crystal & space group & theory & remark & result \\
\hline
potassium lithium silver fluoride (KLiAgF$_6$) & C2 & HSE06 & - & largest magnitude of the magnetisation integrated over one Ag-centred atomic sphere 0.38 Bohr magnetons; largest magnitude of the magnetisation integrated over one F-centred atomic sphere 0.23 Bohr magnetons \\
Ti3Ir2Zn & P-3m1 & r2SCAN & elastically unstable & ρ 10.8 g/cc \\
titanium manganese telluride (Ti$_6$MnTe$_2$) & P$\bar{6}$2m & r2SCAN & - & imaginary part of the interband dielectric function at 3 eV 18; imaginary part of the interband dielectric function at 5 eV 8.0 \\
LuCu$_4$Al intermetallic & Cmmm & r2SCAN & - & N(E$_F$) 0.45 per eV per atom \\
iron aluminum silicide (Fe$_3$Al$_2$Si$_4$) & Cmcm & r2SCAN & - & mean Fe Bader volume 14.3 Å3; mean Al Bader volume 5.8 Å3; mean Si Bader volume 13.8 Å3 \\
strontium lanthanum palladium germanide (SrLaPd$_2$Ge$_4$) & Amm2 & r2SCAN & - & bulk elastic modulus 84 GPa \\
Pd7As2Se2 & C2/m & r2SCAN & - & n(Pd 4d) per atom summed over filled states 9.2; DOS-weighted average of E − E$_F$ over occupied Pd 4d states -3.03 eV; n(As 4s) per atom summed over filled states 1.7; DOS-weighted average of E − E$_F$ over occupied As 4s states -11.75 eV; n(As 4p) per atom summed over filled states 3.3; DOS-weighted average of E − E$_F$ over occupied As 4p states -4.51 eV \\
Pd(SO4)2·2H2O & P21/c & r2SCAN+rVV10 & - & energy above hull (E$_{hull}$) 0.0 meV atom⁻¹; cohesive energy 3.97 eV per atom; ρ 3.33 g/cc \\